First-principles data

With HSEsol, we obtain for trigonal Ta3TiC2Pb2 (P3m1) an average volume per atom of 15.7 A^3/atom.